First-principles data

Ag2In4BiSbTe4 (space group C222) | PBEsol | bulk modulus: 42 GPa
ZrCo4Ge6 (space group #121) | PBEsol | bulk modulus: 156 GPa